First-principles data

DFT (r2SCAN) predicts that Y3Ir2CuAl3 in P-62m, hexagonal has a density of states at the Fermi energy including spin-orbit interaction of 0.49 per eV per atom and a SOC-corrected cohesive energy of 5.19 eV/atom.

r2SCAN+rVV10 gives Ba6Pt2AsI3 in C2/m a density of states at the Fermi energy including spin-orbit interaction of 0.60 per eV per atom.

DFT (r2SCAN) gives IrCuIn2 in Amm2, orthorhombic a density of states at the Fermi energy including spin-orbit interaction of 0.43 per eV per atom.

DFT (r2SCAN) predicts that ordered Ta0.75Nb0.25Mn2 in P3m1, trigonal has a density of states at the Fermi energy including spin-orbit interaction of 0.75 per eV per atom and a SOC-corrected cohesive energy of 4.65 eV/atom.

r2SCAN+rVV10 predicts that Ag2PbAuBr8 in P2/m has a density of states at the Fermi energy including spin-orbit interaction of 0.48 per eV per atom.

r2SCAN+rVV10 gives Tl2RhCl6 in R-3 a density of states at the Fermi energy including spin-orbit interaction of 0.56 per eV per atom.

r2SCAN+rVV10 predicts that Er4Sb3 in I-43d, cubic has a density of states at the Fermi energy including spin-orbit interaction of 0.90 per eV per atom.

r2SCAN+rVV10 gives Ba6Bi2IBr3 in C2/m, monoclinic a density of states at the Fermi energy including spin-orbit interaction of 0.40 per eV per atom.